DFT results

r2SCAN+rVV10 gives Rb2NdPuTe4 (space group P2/m) a distance to the next valence band of its spin of 0.02 eV.
r2SCAN+U predicts that rubidium iron pyrophosphate (space group #14) has a distance to the next valence band of its spin of 0.06 eV.